r2SCAN+rVV10//rev-vdW-DF2 gives Ir(MeCp)(chd) adsorbed on Ir(211) precovered with 5.5 H per nm² (1.82 nm² cell, chd: 1,3-cyclohexadiene) (remark: the same calculation in rev-vdW-DF2 missed its lab check on clean surfaces; an adsorbate's ring lies on the surface, and has nearly left its metal; an adsorbed state may be short-lived) a change in adsorption energy relative to the clean surface (positive = weaker binding) of 1.39 eV.
rev-vdW-DF2 predicts that Ni(dmap)2 adsorbed on Ni/Si-terminated NiSi(111) precovered with 13.0 Si per nm² (1.54 nm² cell, dmap: 1-dimethylamino-2-propoxide) (remark: this method missed its lab check on clean surfaces; an adsorbed state may be short-lived; the search may have missed a lower arrangement of the layer; the clean surface was searched harder than the layer; it binds differently on the clean surface) has a change in adsorption energy relative to the clean surface (positive = weaker binding) of 2.97 eV.
rev-vdW-DF2 gives atomic B on B-precovered Mo(110) (24.0 B/nm²) (supercell area of 1.75 nm²) (remark: this method missed its lab check on clean surfaces; the search may have missed a lower arrangement of the layer; the clean surface's cell may differ in width) a change in adsorption energy relative to the clean surface (positive = weaker binding) of -1.05 eV.
RPBE//rev-vdW-DF2 predicts that Ti(CH3CH(CH3)O)4 adsorbed on Si-terminated C54-TiSi2(111) precovered with 8.8 Si per nm² (supercell area of 1.82 nm²) (remark: the same calculation in rev-vdW-DF2 missed its lab check on clean surfaces; the search may have missed a lower arrangement of the layer; the clean surface was searched harder than the layer; it binds differently on the clean surface) has a change in adsorption energy relative to the clean surface (positive = weaker binding) of -0.10 eV.
RPBE//rev-vdW-DF2 predicts that CH3CHOH on the hfac-covered Ru(0001) surface (1.3 hfac nm⁻²) (1.59 nm² cell, hfac: hexafluoroacetylacetonate) (remark: the same calculation in rev-vdW-DF2 missed its lab check on clean surfaces; the clean surface's cell may differ in width) has a change in adsorption energy relative to the clean surface (positive = weaker binding) of -0.08 eV.
rev-vdW-DF2 gives TiF4 adsorbed on Al-terminated γ-TiAl(110) precovered with 17.5 F per nm² (1.37 nm² cell) (remark: this method missed its lab check on clean surfaces; the surface itself rearranges; the layer rearranges into a lower form than its reference; an adsorbed state may be short-lived; the layer has a lower arrangement that the search missed; the search may have missed a lower arrangement of the layer; may include a further rebuilding of the surface; it binds differently on the clean surface) a change in adsorption energy relative to the clean surface (positive = weaker binding) of 2.20 eV.
r2SCAN+rVV10//rev-vdW-DF2 predicts that SiH2Cl2 adsorbed on Si-terminated Mo3Si(110) precovered with 3.7 N(CH3)2 per nm² (1.35 nm² cell) (remark: the same calculation in rev-vdW-DF2 missed its lab check on clean surfaces; the layer rearranges into a higher form than its reference, and a lower one may exist; an adsorbed state may be short-lived; the search may have missed a lower arrangement of the layer) has a change in adsorption energy relative to the clean surface (positive = weaker binding) of 0.23 eV.